Q: What does r2SCAN+rVV10 give for the AgInTe2(110) (I-42d)/CdTe(110) (F-43m) heterojunction (remark: not checked against measurements)?
A: The hole barrier from the film into the substrate is 0.33 eV and the electron barrier from the substrate into the film is -0.21 eV.

Q: What does r2SCAN+rVV10 with HSE06 band edges give for P63/mmc MoTe2(0001) on Ibam SiSe2(010)?
A: The hole barrier from the film into the substrate is 1.25 eV and the electron barrier from the substrate into the film is -0.19 eV.

Task: estimate the r2SCAN+rVV10 with HSE06 band edges result for Pnma Sr2Ge(001) on P-3m1 Nd2O2Se(01-11) (remark: 4f levels left out).
Answer: hole barrier from the film into the substrate 2.00 eV and electron barrier from the substrate into the film -0.20 eV

Task: estimate the r2SCAN+rVV10 with HSE06 band edges result for the P2O5(100) (Pnma)/NbFeSb(110) (F-43m) heterojunction.
Answer: hole barrier from the film into the substrate -6.07 eV and electron barrier from the substrate into the film 0.28 eV

Q: What does r2SCAN+rVV10 with HSE06 band edges give for the CaMg2N2(0001) (P-3m1)/PbSe(100) (Fm-3m) heterojunction?
A: The hole barrier from the film into the substrate is -0.50 eV.

Task: estimate the r2SCAN+rVV10 with HSE06 band edges result for the GaSb(110) (F-43m)/HfO2(110) (Pca21) heterojunction.
Answer: hole barrier from the film into the substrate 4.57 eV and electron barrier from the substrate into the film -0.86 eV

Task: estimate the r2SCAN+rVV10 with HSE06 band edges result for R-3m RbSmS2(10-14) on Imma Zn2SnO4(001) [spinel (100)] (remark: 4f levels left out).
Answer: hole barrier from the film into the substrate 1.36 eV and electron barrier from the substrate into the film 1.63 eV

Task: estimate the r2SCAN+rVV10 with HSE06 band edges result for the XeF4(11-1) (P21/c)/CdSe(10-10) (P63mc) heterojunction.
Answer: hole barrier from the film into the substrate -3.54 eV and electron barrier from the substrate into the film -0.35 eV

Task: estimate the r2SCAN+rVV10 with HSE06 band edges result for the As2Te3(001) (C2/m)/Ag2BaSnSe4(010) (I222) heterojunction.
Answer: hole barrier from the film into the substrate 0.07 eV and electron barrier from the substrate into the film -0.13 eV

Task: estimate the r2SCAN+rVV10 with HSE06 band edges result for the Ga2AsP(100) (P-4m2) [zincblende (110)]/ZnSiAs2(110) (I-42d) heterojunction (remark: not checked against measurements).
Answer: hole barrier from the film into the substrate -0.04 eV and electron barrier from the substrate into the film 0.03 eV

Task: estimate the r2SCAN+rVV10 with HSE06 band edges result for the PbSe(100) (Fm-3m)/SrMg2N2(0001) (P-3m1) heterojunction.
Answer: hole barrier from the film into the substrate 0.19 eV

Q: What does r2SCAN+rVV10 with HSE06 band edges give for the CaF2(110) (Fm-3m)/Sr3V2O8(01-12) (R-3m) heterojunction?
A: The hole barrier from the film into the substrate is -2.46 eV and the electron barrier from the substrate into the film is 1.80 eV.

Task: estimate the r2SCAN+rVV10 result for the AgI(100) (F-43m)/CdTe(100) (F-43m) heterojunction, lattice match 2 (remark: not checked against measurements).
Answer: hole barrier from the film into the substrate 0.30 eV and electron barrier from the substrate into the film 0.92 eV

Task: estimate the r2SCAN+rVV10 with dielectric-dependent hybrid r2SCAN band edges result for the InGaP2(112) (P-4m2) [zincblende (110)]/ZnGeAs2(110) (I-42d) heterojunction, lattice match 2 (remark: not checked against measurements).
Answer: hole barrier from the film into the substrate -0.49 eV and electron barrier from the substrate into the film 0.43 eV

Task: estimate the r2SCAN+rVV10 with HSE06 band edges result for the Cs2PtCl6(110) (Fm-3m)/Sb2Se3(100) (Pnma) heterojunction.
Answer: hole barrier from the film into the substrate -2.25 eV and electron barrier from the substrate into the film -0.44 eV

Q: What does r2SCAN+rVV10 with HSE06 band edges give for the CeO2(110) (Fm-3m)/CaSnO3(100) (Pnma) heterojunction?
A: The hole barrier from the film into the substrate is 1.07 eV and the electron barrier from the substrate into the film is 0.34 eV.

Task: estimate the r2SCAN+rVV10 with HSE06 band edges result for I-42d CdSnP2(110) on Pm-3m KMgH3(110).
Answer: hole barrier from the film into the substrate 1.99 eV and electron barrier from the substrate into the film -0.43 eV

Q: What does r2SCAN+rVV10 with HSE06 band edges give for the Nb2O5(001) (C2/c)/Cu2MgSiS4(010) (Pmn21) heterojunction?
A: The hole barrier from the film into the substrate is -2.72 eV and the electron barrier from the substrate into the film is -1.72 eV.

Q: What does r2SCAN+rVV10 with HSE06 band edges give for the YSF(10-10) (P63/mmc)/BiOI(001) (P4/nmm) heterojunction?
A: The hole barrier from the film into the substrate is -0.23 eV.

Q: What does r2SCAN+rVV10 with HSE06 band edges give for the Si3Ge(112) (P-4m2) [diamond structure (110)]/ZnSnP2(110) (I-42d) heterojunction, lattice match 3 (remark: not checked against measurements)?
A: The hole barrier from the film into the substrate is 0.33 eV and the electron barrier from the substrate into the film is -0.56 eV.

Q: What does r2SCAN+rVV10 with HSE06 band edges give for the ZrO2(111) (Fm-3m)/HfS2(0001) (P-3m1) heterojunction?
A: The hole barrier from the film into the substrate is -0.42 eV and the electron barrier from the substrate into the film is 2.73 eV.

Task: estimate the r2SCAN+rVV10 with HSE06 band edges result for the SrZnO2(001) (Pnma)/SrGd2O4(100) (Pnma) heterojunction (remark: 4f levels left out).
Answer: hole barrier from the film into the substrate 0.46 eV and electron barrier from the substrate into the film -0.77 eV

Q: What does r2SCAN+rVV10 with HSE06 band edges give for Pnma LaScO3(001) on Fd-3m ZnGa2O4(110)?
A: The hole barrier from the film into the substrate is 0.27 eV and the electron barrier from the substrate into the film is 1.69 eV.

Q: What does r2SCAN+rVV10 with dielectric-dependent hybrid r2SCAN band edges give for the AgAlS2(110) (I-42d)/MgSiAs2(110) (I-42d) heterojunction (remark: not checked against measurements)?
A: The hole barrier from the film into the substrate is -1.40 eV and the electron barrier from the substrate into the film is 0.43 eV.

Q: What does r2SCAN+rVV10 with HSE06 band edges give for the BaTiO3(100) (Amm2)/Sr3Sn2O7(100) (Cmcm) heterojunction?
A: The hole barrier from the film into the substrate is 0.33 eV and the electron barrier from the substrate into the film is -0.28 eV.

Task: estimate the r2SCAN+rVV10 with HSE06 band edges result for Pnma GdScO3(110) on Pbcn BiVO4(010) (remark: 4f levels left out).
Answer: hole barrier from the film into the substrate 0.34 eV and electron barrier from the substrate into the film 3.08 eV

Task: estimate the r2SCAN+rVV10 with HSE06 band edges result for the YPO4(100) (I41/amd)/HfPdSn(110) (F-43m) heterojunction.
Answer: hole barrier from the film into the substrate -4.59 eV and electron barrier from the substrate into the film 2.70 eV

Q: What does r2SCAN+rVV10 with HSE06 band edges give for the Cu3NbSe4(100) (P-43m)/Si(100) (Fd-3m) heterojunction?
A: The hole barrier from the film into the substrate is -0.69 eV and the electron barrier from the substrate into the film is 0.34 eV.

Q: What does r2SCAN+rVV10 with HSE06 band edges give for the GeSe(100) (Pnma)/ScBO3(10-14) (R-3c) heterojunction?
A: The hole barrier from the film into the substrate is 3.45 eV and the electron barrier from the substrate into the film is -1.53 eV.

Q: What does r2SCAN+rVV10 with HSE06 band edges give for the ZnAl2Se4(100) (I-4)/BaCu2O2(001) (I41/amd) heterojunction?
A: The hole barrier from the film into the substrate is -2.34 eV and the electron barrier from the substrate into the film is -1.70 eV.

Task: estimate the r2SCAN+rVV10 with HSE06 band edges result for the Sc2O2S(0001) (P63/mmc)/CrGeTe3(0001) (R-3) heterojunction.
Answer: hole barrier from the film into the substrate -0.73 eV and electron barrier from the substrate into the film 1.85 eV

Q: What does r2SCAN+rVV10 with HSE06 band edges give for the BiVO4(010) (C2/c)/SiO2(110) (I-42d) heterojunction?
A: The hole barrier from the film into the substrate is 1.82 eV and the electron barrier from the substrate into the film is -2.87 eV.